Calculated properties

| compound | space group | method | result |
|---|---|---|---|
| tetragonal BiY3 | P4_2/n | r2SCAN+rVV10 | Y 4d PDOS per atom integrated over occupied states 2.1; Y 4d-band center vs. E_F (occupied states) -1.30 eV; Bi 6s PDOS per atom integrated over occupied states 1.6; Bi 6s-band center vs. E_F (occupied states) -11.49 eV; Bi 6p PDOS per atom integrated over occupied states 3.8; Bi 6p-band center vs. E_F (occupied states) -3.19 eV |
| orthorhombic GaY2S | Cmcm | r2SCAN | S 3p PDOS per atom integrated over occupied states 4.7; S 3p-band center vs. E_F (occupied states) -5.14 eV |